Computed values

Within r²SCAN ΔSCF on r²SCAN+rVV10 geometries, a C atom (in C4H10AlO4; bonded to 2 O and 2 C) of the adsorbed product of the step O-AlMe(OiPr)* + O3 → O-AlMe(OCMe2-OOOH)* (earlier: AlMe2(OiPr) monomer binds at O-H and loses Me as CH4) on α-cristobalite SiO2(101) with 4.9 Q³ silanols/nm² (coverage 0.61 per nm²) (remark: its lab check passed, but had no case like this; the product may have lower forms) is found to have an EB(C 1s) (adsorbate-free surface E_vac = 0, calibrated to one experimental line) of 293.29 eV.
Within PBEsol ΔSCF on r²SCAN+rVV10 geometries, a C atom (in C3H2CoNO4; bonded to O and Co; one of 3 alike) of reacted Co(CO)3(NO) (turned into C3HCoNO4 (with H from the slab, on H and Ru)) on 1 ML H(fcc)/Ru(0001) (coverage 0.99 per nm²) (remark: its lab check passed, but had no case like this; other products may be lower) is found to have a C 1s core-level binding energy relative to EF (calibrated against one experimental peak) of 286.46 eV.
A C atom (bonded to 3 H and C; one of 3 alike) of intact adsorbed tBuCOOH on a-HfO2 (6.7 OH/nm²) (coverage 0.84 per nm²) was studied in PBEsol ΔSCF on r²SCAN+rVV10 geometries (remark: its lab check passed, but had no case like this; one small patch, and a learned potential made the glass; at best metastable, as a reacted form is lower), where its EB(C 1s) (adsorbate-free surface E_vac = 0, calibrated to one experimental line) equals 289.55 eV.
A C atom (in C2H5O; bonded to 2 H, O and C) of reacted Si(OEt)4 (split into C6H15O3Si (on Ir and O) and C2H5O (on Ir)) on (2×2)-O_fcc/Ir(111) at θ_O = 0.25 (coverage 0.98 per nm²) was studied in r²SCAN ΔSCF on r²SCAN+rVV10 geometries (remark: its lab check passed, but had no case like this; other products may be lower), where its C 1s core-level binding energy relative to EF (calibrated against one experimental peak) equals 284.74 eV.
A C atom (in C5H4; bonded to 2 C, and to 2 Mo of the surface) of the adsorbed product of the step C5H5* → C5H4* + H* (earlier: Cp is adsorbed alone) on bare Mo(110) (coverage 0.89 per nm²) was studied in r²SCAN ΔSCF on r²SCAN+rVV10 geometries (remark: its lab check passed, but had no case like this; the product may have lower forms), where its C 1s core-level binding energy relative to EF (calibrated against one experimental peak) equals 283.87 eV.